Task: estimate the r²SCAN+D4 result for Ga2GeTe2 [P3m1].
Answer: formation energy per atom -0.3 eV per atom

Task: estimate the r²SCAN+rVV10 result for Y3BiTe2 [Immm].
Answer: formation energy per atom -1.4 eV per atom